## LuAuH2F2 in R3m
PET-MAD-S 1.6+D3(BJ) (machine-learned potential) results
formation energy from the elements: -1.6 eV/atom

## Ga<sub>2</sub>AlAs<sub>3</sub> in Cc, monoclinic
PBE results
m<sub>e</sub>*: 0.04 m₀

## Cs<sub>2</sub>PdCl<sub>4</sub> in P4/mmm, tetragonal
HSE06 results
computed bandgap: 3.2 eV

## KSe3Cl in R3m
MACE-MPA-0 (machine-learned potential) results
volume per atom: 32 Å3/atom

## In<sub>3</sub>Ag<sub>5</sub>O<sub>4</sub> in C2/m, monoclinic
PBEsol results
volume per atom: 18 Å3/atom

## Bi<sub>2</sub>Sb<sub>4</sub>Se<sub>6</sub>Te<sub>3</sub>, two-dimensional (2D) nanosheet, in-plane ε<sub>xx</sub> = ε<sub>yy</sub> = -1.2%
PBE results
orientationally averaged effective hole mass (harmonic average): 1.073 m₀
energy relative to the unstrained structure: 2.089 meV atom⁻¹
average in-plane stress σ<sub>2D</sub> (+ tensile, − compressive): -0.961 N/m

## NaLiClBr in R3m, rhombohedral, uniaxially strained by -1.5% along [0001]
GW (G₀W₀@PBE) results
computed bandgap: 7.1 eV

## Zr<sub>2</sub>N<sub>2</sub>S in P6<sub>3</sub>/mmc, hexagonal
PBE results
C<sub>33</sub>: 255.2 GPa
C<sub>44</sub>: 77.56 GPa
Voigt-Reuss-Hill Poisson ratio ν<sub>VRH</sub>: 0.304
longitudinal sound velocity v<sub>l</sub> (polycrystalline): 6.830 km s⁻¹
transverse wave speed c<sub>T</sub> in a polycrystalline solid: 3.626 km s⁻¹
elastic-constant Debye temperature T<sub>D</sub>: 493.8 K

## SnCO<sub>4</sub> in P321, trigonal
r²SCAN results
orientationally averaged effective hole mass (harmonic average): 0.686 m₀

## CsAu in Pm-3m, cubic, in the RbAu lattice
PBE+D3(BJ) results
remark: without LO-TO splitting
ω<sub>max</sub>(Γ): 76 cm⁻¹

## HfSSe in P2/m, monoclinic, +1% axial strain along [001] at fixed cross-section
HSE06@PBE results
computed bandgap: 1.2 eV

## WO<sub>3</sub> in P2<sub>1</sub>/c, monoclinic
r²SCAN results
m<sub>e</sub>*: 0.47 m₀